First-principles data

DFT-r2SCAN gives a Mg dopant on a Ti site in titanium monosilicide (space group No. 65) (on 1 of 16 sublattice sites) a lattice parameter a of 3.693 Å, a length of lattice vector b of 4.105 Å, a unit-cell edge length c of 3.819 Å, an average distance from the dopant site to its 12 nearest neighbors of 2.766 Å and a volume change per atom of 0.343 %.
DFT-PBEsol gives a freestanding sheet of In$_3$AlGa$_2$S$_3$Se$_3$ (remark: doubtful) an electron affinity χ of 4.2 eV.
optB88-vdW predicts that the (100) surface of WMoSi$_4$ (space group No. 12) (film thickness 15.7 Å) (remark: doubtful: it includes the strain energy of another functional's geometry) has a surface energy σ of 2.4 J/m^2.
PBE+D3(BJ) gives the (010) surface of In$_4$GaP$_4$As (space group No. 8) (film thickness 4.1 Å) an IP of 5.2 eV.
HSE06@PBE predicts that the (110) surface of zinc-blende hafnium carbide (film thickness 14.1 Å) has an electron affinity χ of 2.7 eV.
DFT-PBE gives the (10-10) surface of 2H-silicon carbide (5.4 Å slab, dangling bonds saturated with H) an electron affinity χ of 1.6 eV.
SCAN gives MnFePtNi$_9$ (space group No. 38) (remark: doubtful: it includes the strain energy of another functional's geometry) a formation energy per atom of -0.2 eV atom⁻¹.
DFT-r2SCAN predicts that the (100) surface of HfO2 (space group Pca21) (7.8 Å film) (remark: doubtful: a label or description may not fit the structure that was computed) has a calculated E$_{gap}$ of 4.6 eV. As measured, bulk HfO2 (phase not stated) has a band gap of 5.8 eV (approximate value).